DFT results

formula  symmetry  case  functional  result  lab value
Ti<sub>3</sub>Co<sub>2</sub>Cu<sub>3</sub>  P-62m  -  r2SCAN  formation energy per atom -0.17 eV/atom  -
CsMnCl<sub>3</sub>  Pm-3m  +1.5% biaxial strain in the (001) plane  PBEsol  theoretical density 3.820 g/cm³; average nearest-neighbor distance 2.716 angstrom; shortest Cl–neighbor distance in the first coordination shell 2.475 angstrom; maximum first-shell bond length around chlorine 2.541 angstrom; strain perpendicular to the (001) plane -1.119 %  unstrained CsMnCl3 (CsMnCl3 I (rhombohedral, 9-layer), R-3m): density = 3.49 g/cm³ (X-ray density)